First-principles data

crystal, symmetry, case, theory, remark, energy of formation [eV/atom], observed
B4N3Sb, P-6m2, -, r2SCAN+D3(BJ), -, 1.18, -
Ta2S5, C2/m, -, GGA-PBE, -, -0.70, -
Cr2YSbO6, C2/c, -, PBE+U, -, -2.39, -
Al2SeS, R3m, -, PBE+D3(BJ), -, -0.78, -
TiHfSr2O6, P4/mmm, -, SevenNet-0 (machine-learned potential), -, -3.28, -
Sn2ScKO6, P4/mmm, -, r²SCAN, doubtful: it includes the strain energy of another functional's geometry, -2.12, -
InAl3O6, Cm, -, GGA-PBE, doubtful: it includes the strain energy of another functional's geometry, -2.56, -
WTiCAl, R3m, -, PET-MAD-S 1.6 (machine-learned potential), -, -0.46, -
Co12Pr2P7, P-6, -, GGA-PBE, -, -0.74, -
InAgAsCl, I212121, -, LDA, doubtful: it includes the strain energy of another functional's geometry, -0.27, -
In4GeTe7, P-3m1, -, vdW-DF-cx, doubtful: it includes the strain energy of another functional's geometry, -0.21, -
B1 LaS, -, -, PW91, -, -2.27, formation enthalpy = -456 kJ/mol (298 K)
Sn2In4Au3, P-3m1, "P-3m1 chemical order, 67% hetero-pairs", TPSS, -, -0.16, -
Zn2SrCO, P3m1, -, SevenNet-l3i5 (machine-learned potential), -, -0.47, -
Bi2OTe2, P4/nmm, -, MACE-MPA-0 (machine-learned potential), -, -0.55, -
PbZn5Se3Te3, P3m1, -, WC, -, -0.35, -
cubic PbHfO3, Pm-3m, -, LDA, doubtful: it includes the strain energy of another functional's geometry, -2.94, -
Hf5CN4, R-3m, -, SevenNet-0 (machine-learned potential), -, -1.66, -
GeBiSb3Te7, P3m1, -, SCAN, doubtful: it includes the strain energy of another functional's geometry, -0.11, -
WTaC2, C2/m, -, LDA, doubtful: it includes the strain energy of another functional's geometry, -0.25, -
4H-SiC, P63mc, started as P63mc, revTPSS, doubtful: it includes the strain energy of another functional's geometry, -0.37, formation enthalpy = -66.6 kJ/mol (4H)
Al2Ga2P3Sb, Pm, -, rSCAN, doubtful: it includes the strain energy of another functional's geometry, -0.51, -
Mg2Cd4S3Se3, P3m1, -, revTPSS, doubtful: it includes the strain energy of another functional's geometry, -0.83, -
PtCoHf2Si4, Pm, -, MACE-MPA-0 (machine-learned potential), doubtful: it relaxed to a cell whose proportions differ from the given one's by over 8%, -0.48, -